Computed values

1. AcBeH₅ (R3̄c): r2SCAN hole eff. mass (ab plane) 0.64 m_0, c-axis hole effective mass 0.77 m_0
2. LaWO4F (C2/m): r2SCAN F 2p orbital occupancy per atom 5.5, F 2p-band center vs. VBM (occupied states) -1.76 eV, O 2p orbital occupancy per atom 4.7, O 2p-band center vs. VBM (occupied states) -1.73 eV
3. BaSrPd₂In₄ (Amm2): r2SCAN Ba 5p orbital occupancy per atom 5.9, occupied Ba 5p band center relative to the Fermi level -13.85 eV, Pd 4d orbital occupancy per atom 9.4, occupied Pd 4d band center relative to the Fermi level -3.14 eV, In 5s orbital occupancy per atom 1.3, occupied In 5s band center relative to the Fermi level -5.52 eV
4. Zn₅Ga₂Al (Pbam): r2SCAN Zn 3d projected DOS at the Fermi level (states/eV per Zn atom) 0.011, Ga 4s projected DOS at the Fermi level (states/eV per Ga atom) 0.079, Ga 4p projected DOS at the Fermi level (states/eV per Ga atom) 0.35, Al 3p projected DOS at the Fermi level (states/eV per Al atom) 0.26